DFT-HSE06 gives HgZn3S4 (space group P3m1) a unit cell dimension a of 3.911 angstrom, a c-axis length of 12.90 angstrom, a volumetric mass density of 5.101 g/cm3, a mean NN distance of 2.369 angstrom and a shortest nearest-neighbor distance of 2.336 angstrom.